| Crystal | Symmetry | Method | Result |
|---|---|---|---|
| Na3TaBr2F6 | P-1 | r²SCAN+rVV10 | density 3.70 g cm⁻³; cohesive energy of the solid 4.56 eV atom⁻¹ |
| La2Os2I | P-6m2 | r2SCAN | cell volume per atom 29.2 Å3/atom |
| Ba2PtAg | Amm2 | r2SCAN | cell volume per atom 32.4 Å3/atom |
| beta-zirconium monosilicide | Cmcm | PBE | net magnetization 0.00 μ_B/atom |
| Cs3ScICl5 | C2/c | r²SCAN+rVV10 | E_ST (electron) 0.63 eV; self-trapped electron level depth 1.36 eV |
| 4H-germanium | - | HSE06 | calculated VBM–CBM gap 0.61 eV |
| +1%-strained surface with H2N–Si(NH)–Si–NH2 dimers | - | Quantum ESPRESSO (PBE, equivalent core) | Si 2p chemical shift for the left atom 0.80 eV; right-atom Si 2p BE shift 0.48 eV |
| BaCaO2 | R-3m | r2SCAN | net magnetization 0.00 μ_B/atom |
| SrCaPd2(111) surface | Fm-3m | r2SCAN | γ_surf 0.79 J/m2 |
| WSe2 containing 10^20 Ta atoms/cm³, grown at 900 °C and anion richness 0.45 (0 = anion-poor, 1 = anion-rich) | - | VASP (PBEsol) | log₁₀ of the free-hole density n_h in cm⁻³ 20.00; log10 of the solubility limit in cm⁻³ 21.10; dopant supersaturation -0.616 eV |
| CaBiO2I | Cmcm | r2SCAN | net magnetization 0.00 μ_B/atom |
| cesium magnesium trichloride (CsMgCl3) | R-3m | r²SCAN+rVV10 | net magnetization 0.00 μ_B/atom |
| SiC: 4H-SiC with 2 O and 1 H added, structure 5e0fb2 | - | Our DFT code (PBEsol) | energy change from the start -1.28 eV |
| strontium gallium tantalate (Sr2GaTaO6) | I4/m | HSE06 | calculated VBM–CBM gap 5.69 eV |
| HfO2: monoclinic HfO2 with 1 Cu, 1 F and 1 H added, and 1 O removed, in charge state +1, structure d465d1 | - | Our DFT code (PBEsol) | energy change from the start -1.24 eV |
| TlBi | Pm-3m | HSE06 | ΔE_f 0.11 eV atom⁻¹ |
| SmThAl6 | P-6m2 | r2SCAN | cell volume per atom 20.9 Å3/atom |
| PbMgI4 | P2/m | r²SCAN+rVV10 | cell volume per atom 38.5 Å3/atom |
| ScNi3Ru3P4 | P-6m2 | r2SCAN | energy relative to the most stable decomposition products 64 meV per atom |
| Mn⁴⁺-doped K2SiF6 at 2 GPa | - | embedded-cluster CASCI(3,5) on r²SCAN orbitals | energy of the ²E state 1.804 eV; Stokes shift (4T2) 0.375 eV; emission energy 1.804 eV |
| LaTiRh | P4/nmm | r2SCAN | density 7.24 g cm⁻³; energy relative to the most stable decomposition products 57 meV per atom; cohesive energy of the solid 5.27 eV atom⁻¹; DOS at the Fermi level 1.10 per eV per atom |
| Pt/ZnS(2 ML)/GaP(110) | - | PBEsol | ideal work of adhesion 1.17 J/m2 |
| Cu2Be | I4/mmm | PBEsol | density 7.49 g cm⁻³; DOS at the Fermi level 0.25 per eV per atom |
| TlHf5N4 | R-3m | r2SCAN | cell volume per atom 13.7 Å3/atom |